vanadium titanium germanide VTiGe in P-62m, no. 189 | r2SCAN+rVV10 | density of states within about 0.2 eV of the Fermi energy 0.735 states/eV per atom
gold lead arsenide AuPbAs in P3m1, no. 156 | PBEsol | density of states within about 0.2 eV of the Fermi energy 0.197 states/eV per atom | Voigt–Reuss–Hill shear modulus 19.60 GPa | E_Hill 53.69 GPa | elastic stiffness coefficient c11 122.3 GPa | elastic stiffness coefficient c12 88.30 GPa | elastic stiffness coefficient c13 44.85 GPa
intermetallic Rh4NiAu in P4/mmm, no. 123 | r2SCAN-L | density of states within about 0.2 eV of the Fermi energy 1.679 states/eV per atom
intermetallic TaPd2 in Immm, no. 71, biaxially strained by -2.25% in the (100) plane, cell otherwise fixed | r²SCAN | density of states within about 0.2 eV of the Fermi energy 0.529 states/eV per atom | mean Fermi speed 5.455 10⁵ m/s | strain energy 27.10 meV per atom | average in-plane normal stress (+ tensile, − compressive) -13.23 GPa